orthorhombic iron disulphide, P dopant on a S site (PS) by HSE06 → (0/1−) CTL above the VBM 0.99 eV, (0/1−) CTL below the CBM 1.25 eV
Er2Ge2O7 (P41212), interstitial O by r2SCAN with HSE06 band edges (remark: further charges may be stable; 4f levels left out) → (0/2−) CTL above the VBM 2.75 eV, (0/2−) CTL below the CBM 3.02 eV
Al2SbAs (P-4m2), Sb on Al's site by DD-RSH-CAM → (2+/1+) CTL above the VBM 0.62 eV, (2+/1+) CTL below the CBM 0.82 eV, (1+/0) CTL above the VBM 1.00 eV, (1+/0) CTL below the CBM 0.43 eV
hawleyite (cadmium(II) sulfide), Ti in an interstitial position (Tiᵢ) by DD-RSH-CAM → (4+/3+) CTL above the VBM 0.36 eV, (4+/3+) CTL below the CBM 2.32 eV, (3+/2+) CTL above the VBM 1.34 eV, (3+/2+) CTL below the CBM 1.34 eV